Computed values

With r2SCAN, we obtain for Sr3WO6 (space group No. 14) a density of 6.11 g/cm^3, an energy above the convex hull of competing phases of 6 meV atom⁻¹ and an atomisation energy per atom of 6.02 eV atom⁻¹.
Calculations on TaS (space group P21/m) with r2SCAN+rVV10 yield a V/N of 16 Å³/atom.
With HSE06, we obtain for Y2CdSe4 (space group No. 62) a calculated VBM–CBM gap of 2.7 eV.
Calculations on the (011) surface plane of CoRu (space group No. 51) with RPBE yield a vacuum work function of 4.6 eV.
Calculations on K24Ir8O33 (space group No. 38) with r2SCAN (remark: the crystal is unstable) yield a decomposition energy per O2 released of 0.90 eV per molecule.
Calculations on Zn2AuAlS4 (space group No. 166) with r2SCAN yield a magnetic moment of 0.0 μB/atom.
Calculations on ReRuB3 (space group P63mc) with r2SCAN yield a bulk modulus K of 336 GPa.
With r2SCAN, we obtain for TlBiMoO5 (space group No. 2) a largest {hkl} Wulff area fraction of 43 %, an average surface energy of the equilibrium crystal shape of 0.17 J/m^2 and a 5 nm particle formation energy of -1.593 eV atom⁻¹.